Computed values

According to AM05, tetragonal C1 N1 Ta1 Ti1 in No. 123 has a DOS within ~0.2 eV of EF of 0.365 states/eV per atom and an average Fermi velocity of 7.622 10⁵ m/s.

According to DFT-PBEsol, monoclinic Nb1 O5 Ta1 in No. 10 ((010)-plane biaxial strain: -1.5%) has a unit-cell edge length a of 6.101 Å, a length of lattice vector b of 3.801 Å, a unit cell dimension c of 7.220 Å, a ρ_calc of 7.019 g/cm³, an average nearest-neighbour interatomic distance of 1.939 Å and a minimum distance from Ta to its nearest neighbors of 1.917 Å.

According to LDA+SOC, hcp ruthenium in No. 194 (remark: doubtful) has a DOS within ~0.2 eV of EF of 0.790 states/eV per atom.

At the MACE-MPA-0 (machine-learned potential) level, rhombohedral Ga1 In2 O6 Sc1 in No. 146 shows a compression modulus of 159 GPa.

According to DFT-PBE, a 2D form of ordered TiSe0.25S1.75 (ε = +1.5% along the shortest lattice translation, zero transverse strain) (remark: doubtful: the cells may differ in a second way, such as a distortion that only some of them made, so their differences needn't come from the stated change) has an EA of 5.61 eV.

According to DFT-PBE, rhombohedral Ag2 Al1 Cu2 in No. 160 ((0001)-plane biaxial strain: +0.8%) has a calculated Eg of 0.00 eV.

At the DFT-PBEsol level, cubic Ni1 Sb1 V1 in No. 216 shows a formation enthalpy of -0.13 eV/atom.

According to DFT-HSE06, tetragonal Ge2 O4 Sn1 Zn1 in No. 107 has a calculated Eg of 1.42 eV.

At the PBE+D3(BJ) level, monoclinic Hf1 Pd1 Se2 Te2 in No. 6 shows a formation enthalpy of -0.62 eV/atom.

At the rev-vdW-DF2 level, trigonal Mo1 S2 Te2 W1 in No. 156 (under 4 GPa pressure) shows a calculated Eg of 0.00 eV.

According to PET-OMAD-S (machine-learned potential), trigonal Ga1 In2 Sb3 in No. 156 has a formation enthalpy of -0.07 eV/atom.

At the MACE-MPA-0 (machine-learned potential) level, orthorhombic Cd1 Hg2 Te3 in No. 44 ((001)-plane biaxial strain: -2.4%) shows an E_strained − E_unstrained of 4.987 meV atom⁻¹ and an average in-plane stress (σxx + σyy)/2 (tensile > 0) of -0.912 GPa.

According to DFT-PBE, monoclinic Ge1 O6 Si2 in No. 5 (ε_biax = +1.5% in the (010) plane, all other strains zero) (remark: doubtful) has a hole conductivity effective mass (directional harmonic mean) of 3.640 mₑ.

At the DFT-PBEsol level, orthorhombic Ge1 Hf2 O6 in No. 71 shows a lowest zone-centre optic mode frequency (negative when imaginary) of -289.5 cm^-1.

At the SCAN level, rhombohedral Hf1 Se4 V1 in No. 166 shows a largest local magnetic moment (spin contribution) of 1.998 μ_B.

At the revPBE level, WMoCoB2 in Cmmm shows a calculated Eg of 0.00 eV.